Calculated properties

## Ti₂ZrMoC₄ (C2/m)
PET-OMat-S (machine-learned potential) results
compression modulus: 257 GPa

## In2SeS (P63mc)
PBEsol+D3 results
compression modulus: 37 GPa